{"formula": "In4SbN3", "sg": "P-43m", "xc": "PET-OMAD-S (machine-learned potential)", "mixing energy relative to InSb and InN in the F-43m structure [meV per atom]": 294.3}
{"formula": "In2SbN", "sg": "P-4m2", "xc": "GGA-PBEsol", "remark": "doubtful: the cell and its end members may not have kept one structure", "mixing energy relative to InSb and InN in the F-43m structure [meV per atom]": 299.3}